crystal; space group; method; result
hexagonal intermetallic Y₈RhGa₃; P6₃mc, No. 186; r²SCAN; "occupation n_4d per Y atom 2.0; occupied Y 4d band center relative to the Fermi level -1.67 eV; occupation n_4d per Rh atom 8.3; occupied Rh 4d band center relative to the Fermi level -2.81 eV; occupation n_4s per Ga atom 1.2; occupied Ga 4s band center relative to the Fermi level -6.38 eV"
monoclinic intermetallic La₄Pd₅Pt₂; P2/m, No. 10; r²SCAN; "occupation n_5d per Pt atom 9.0; occupied Pt 5d band center relative to the Fermi level -3.29 eV"
orthorhombic RhSbSe; Pca2₁, No. 29; r²SCAN; "occupation n_4d per Rh atom 8.3; normalized first moment of the occupied Rh 4d projected density of states about the VBM -2.33 eV; occupation n_5s per Sb atom 1.6; normalized first moment of the occupied Sb 5s projected density of states about the VBM -9.15 eV; occupation n_5p per Sb atom 3.0; normalized first moment of the occupied Sb 5p projected density of states about the VBM -3.20 eV"
orthorhombic CsMoO₂F₃; Imma, No. 74; r²SCAN; "occupation n_2p per F atom 5.6; normalized first moment of the occupied F 2p projected density of states about the VBM -2.92 eV"
tetragonal intermetallic LaHfNi₂; P4/mmm, No. 123; r²SCAN; "occupation n_5d per La atom 2.5; occupied La 5d band center relative to the Fermi level -1.85 eV; occupation n_4f per La atom 0.2; occupied La 4f band center relative to the Fermi level -1.28 eV; occupation n_5d per Hf atom 3.1; occupied Hf 5d band center relative to the Fermi level -2.60 eV"
tetragonal Cs₅CoO₂Te; P4/mmm, No. 123; r²SCAN+rVV10; "occupation n_5s per Te atom 1.8; normalized first moment of the occupied Te 5s projected density of states about the VBM -10.62 eV; occupation n_5p per Te atom 5.3; normalized first moment of the occupied Te 5p projected density of states about the VBM -2.13 eV"
monoclinic lithium silver lead chloride Li₂AgPbCl₆; C2/c, No. 15; r²SCAN+rVV10; "occupation n_4d per Ag atom 9.5; normalized first moment of the occupied Ag 4d projected density of states about the VBM -3.18 eV; occupation n_6s per Pb atom 2.0; normalized first moment of the occupied Pb 6s projected density of states about the VBM -6.03 eV; occupation n_6p per Pb atom 1.2; occupation n_3p per Cl atom 5.6"
cubic lutetium tantalum oxide Lu₂Ta₂O₇; Fd3̄m, No. 227; r²SCAN; "occupation n_5d per Lu atom 1.1; occupied Lu 5d band center relative to the Fermi level -7.08 eV; occupation n_4f per Lu atom 14; occupied Lu 4f band center relative to the Fermi level -5.71 eV; occupation n_5d per Ta atom 2.6; occupied Ta 5d band center relative to the Fermi level -6.40 eV"